LDA on r2SCAN+rVV10 geometries run on t-ZrO2 (112) slab in vacuum (P42/nmc, 8 cation layers), indexed on a 3.6 × 3.6 × 5.2 Å cell, with 3 H2O taken up on each face per 37 Å² cell (remark: not checked against measurements; it may have no barrier to the lower form; some molecules are loosely bound and turn easily; sensitive to the arrangement of H; only metastable) finished: abs(E_vac(top face) − E_vac(bottom face)) = 0.00 eV
LDA on r2SCAN+rVV10 geometries run on Pca2_1 HfO2 (100) slab in vacuum (4 cation layers), polar axis c, with 2 H2O taken up on each face per 25 Å² cell (remark: not checked against measurements; sensitive to the arrangement of H) finished: abs(E_vac(top face) − E_vac(bottom face)) = 0.00 eV
r2SCAN on r2SCAN+rVV10 geometries run on t-Hf0.5Zr0.5O2 (001) slab in vacuum (P42/nmc, 4 cation layers), indexed on a 3.6 × 3.6 × 5.2 Å cell, Hf and Zr in alternate planes, with 2 H2O taken up on each face per 26 Å² cell (remark: not checked against measurements; it may have no barrier to the lower form; sensitive to the arrangement of H; only metastable) finished: abs(E_vac(top face) − E_vac(bottom face)) = 0.57 eV
LDA on r2SCAN+rVV10 geometries run on isolated TiO2(100) slab of 8 cation layers cleaved from bulk anatase (I41/amd), 2×1 cell, with 2 NH3 taken up on each face per 72 Å² cell (remark: not checked against measurements; sensitive to the arrangement of H) finished: abs(E_vac(top face) − E_vac(bottom face)) = 0.00 eV
r2SCAN+rVV10 run on a free-standing (001) film of 6 cation layers cut from β (C2/m) Ga2O3, indexed on a 12.2 × 3.0 × 5.8 Å cell, 2×1 cell, with 5 H2O taken up on each face per 37 Å² cell (remark: not checked against measurements; some molecules are loosely bound and turn easily; sensitive to the arrangement of H) finished: abs(E_vac(top face) − E_vac(bottom face)) = 0.00 eV, IE shift vs. bare film (from bulk Ev, avg. of both faces) = -1.44 eV